DFT results

AgNi₂Y₂ (space group Cmmm, No. 65)
functional: r2SCAN
R at λ = 450 nm: 51 %
R at λ = 550 nm: 57 %
R at λ = 633 nm: 57 %
R at λ = 650 nm: 57 %

V₂NpPoO₈ (space group Cm, No. 8)
functional: r²SCAN+U
electric field gradient V_zz at Po: -70.7 ×10²¹ V/m²
polonium electric field gradient (EFG) asymmetry parameter: 0.31

PtCoFeTa (space group Pmmm, No. 47)
functional: r2SCAN
CIELAB lightness L*: 82
a*: -2
b*: 1
CIELAB chroma: 2

AlIr₂CaSi (space group P4/nmm, No. 129)
functional: r2SCAN
E_f: -0.99 eV atom⁻¹

YPdGe3 (space group P2/m)
functional: r2SCAN
E_f: -0.60 eV atom⁻¹

Ni₂Sc₃Si₄ (space group Pnma, No. 62)
functional: r2SCAN
bulk modulus B_0: 129 GPa

Ti₄Cr₂Ba₂O₁₃ (space group C2/m, No. 12)
functional: r²SCAN+U
C11: 172 GPa
C12: 98.4 GPa
C13: 86.8 GPa
C22: 328 GPa
C23: 97.5 GPa
C33: 264 GPa

GaCa₃As₃ (space group Pnma, No. 62)
functional: r2SCAN
b-axis hole mass m_h,b: 0.20 m_e
c-axis hole effective mass: 0.88 m_e
m_h* (∥ a): 1.0 m_e

GaSc₃ (space group P6₃/mmc, No. 194)
functional: r2SCAN
remark: metallic, and in good metals electrons carry most of the heat
B/G ratio: 1.66
longitudinal sound velocity: 5.62 km s⁻¹
shear wave velocity: 3.24 km s⁻¹
average elastic wave velocity v_m: 3.60 km s⁻¹
Debye temperature θ_D: 388 K
minimum lattice contribution to the thermal conductivity: 0.88 W/mK

FePt12In3 (space group P4/mmm)
functional: r2SCAN
magnitude of the Fe spin magnetic moment with spin-orbit coupling: 3.60 μ_B
net spin magnetisation including spin-orbit coupling: 4.86 μB per formula unit

GaMoIr₂ (space group P4/mmm, No. 123)
functional: r2SCAN
V/N: 14.3 Å³/atom

Y3Pd2Au (space group P21/m)
functional: r2SCAN
CIELAB lightness L*: 76
a*: 0.00
b*: 8
CIELAB chroma: 8

ZrNiBr₆ (space group P3̄1m, No. 162)
functional: r²SCAN+U+rVV10
magnitude of C_Q(Zr): 8.15 MHz
highest NQR transition frequency for Zr: 2.45 MHz
electric field gradient V_zz at Br: -18.8 ×10²¹ V/m²
bromine electric field gradient (EFG) asymmetry parameter: 0.63
magnitude of C_Q(Br): 140 MHz
highest NQR transition frequency for Br: 74.7 MHz

Ir₆TaSc (space group P4/mmm, No. 123)
functional: r2SCAN
mean imaginary part of the interband dielectric function from 800 to 2500 nm: 35

Ga₃FeY (space group Pm3̄m, No. 221)
functional: r2SCAN
Ga 4p electron count per atom (filled states): 2.2
mean energy of the filled gallium 4p states measured from the Fermi level: -3.36 eV

C7H7ClCuNO (space group P21/c)
functional: r²SCAN+rVV10
V/N: 10.3 Å³/atom

TcLi₂Br₆ (space group R3̄, No. 148)
functional: r²SCAN+rVV10
mean Li Bader volume: 3.7 Å^3
mean Tc Bader volume: 13.8 Å^3
mean Br Bader volume: 34.2 Å^3

InRhNiNb (space group F4̄3m, No. 216)
functional: r2SCAN
R at λ = 450 nm: 54 %
R at λ = 550 nm: 48 %
R at λ = 633 nm: 53 %
R at λ = 650 nm: 54 %

V8WMo4 (space group Cm)
functional: r2SCAN
g(E_F): 0.92 per eV per atom

Pd₉NiFe₂ (space group P4/mmm, No. 123)
functional: r2SCAN
magnetic polarization J: 0.74 T
spin polarization at the Fermi level: -62 %

Pt₁₄FeMn (space group Amm2, No. 38)
functional: r2SCAN
mean Mn Bader volume: 9.7 Å^3
mean Fe Bader volume: 9.9 Å^3
mean Pt Bader volume: 15.9 Å^3

Sn₂In₉Sr₃ (space group Immm, No. 71)
functional: r2SCAN
density of states at the Fermi energy including spin-orbit interaction: 0.39 per eV per atom

RhNi₂Sr (space group R3̄m, No. 166)
functional: r2SCAN
⟨q_Bader⟩(Sr): 1.38 e
⟨q_Bader⟩(Ni): -0.31 e
⟨q_Bader⟩(Rh): -0.76 e

Sr4Ir (space group Cmce)
functional: r²SCAN+rVV10
G: 10.0 GPa
Young's modulus (Y): 25.0 GPa
Poisson ratio: 0.25
ρ_calc: 4.09 g/cc
bulk modulus −V(∂P/∂V): 16.7 GPa
universal elastic anisotropy (A_U): 0.59

InW3Te3 (space group P63/m)
functional: r²SCAN+rVV10
computed energy gap including spin-orbit interaction: 0.00 eV

K2U2PuSe6 (space group C2/m)
functional: HSE06
computed minimum direct band gap: 0.61 eV

TlNa₂SbF₆ (space group R3, No. 146)
functional: r2SCAN
mean Na Bader volume: 8.5 Å^3
mean Tl Bader volume: 30.3 Å^3
mean Sb Bader volume: 20.8 Å^3
mean F Bader volume: 15.9 Å^3

Zn₄CaSi₃ (space group P4/mmm, No. 123)
functional: r2SCAN
magnitude of C_Q(Zn): 3.87 MHz
highest NQR transition frequency for Zn: 1.05 MHz

Ta₂CrMg₂O₈ (space group P1̄, No. 2)
functional: r²SCAN+U
C24: -23.2 GPa
C25: 2.0 GPa
C26: 9.8 GPa
C34: -28.2 GPa
C35: 23.9 GPa
C36: 6.3 GPa

SnAu₂Rb₂ (space group C2/c, No. 15)
functional: r2SCAN
electric field gradient V_zz at Rb: 6.51 ×10²¹ V/m²
rubidium electric field gradient (EFG) asymmetry parameter: 0.91
magnitude of C_Q(Rb): 21.0 MHz
highest NQR transition frequency for Rb: 11.9 MHz
electric field gradient V_zz at Sn: 13.4 ×10²¹ V/m²
tin electric field gradient (EFG) asymmetry parameter: 0.32

AgPd₅Mg₃ (space group P6₃/mcm, No. 193)
functional: r2SCAN
g(E_F): 0.33 per eV per atom

C₁₁H₁₂N₄O (space group P1̄, No. 2)
functional: r²SCAN+rVV10 shifted to the HSE06 gap
refractive index in the long-wavelength limit: 1.78
optical permittivity ε_opt: 3.15
index of refraction n for 589 nm light: 1.83
static electronic birefringence: 0.379
birefringence Δn at 589 nm: 0.450
Abbe number: 20